Simulation summary

With r2SCAN, we obtain for LiLuO2 (R-3m) an incompressibility of 99 GPa.

Calculations on Ta3Fe4AlSb2 (P3m1) with r2SCAN yield a net magnetization of 0.00 Bohr magnetons per atom.